DFT results

With r2SCAN, we obtain for the (11-1) surface of lead zirconium titanium oxide (PbZr2TiO8) (P2) (remark: with the H2O split) an energy change upon H2O adsorption on a metal or metalloid ion of -1.68 eV and a ΔΔE_ads(H2O − NH3) at a metal/metalloid ion site of -0.19 eV.
Calculations on zirconium tantalum boride (ZrTa2B4) (Immm) with r2SCAN yield a magnetic moment of 0.00 Bohr magnetons per atom.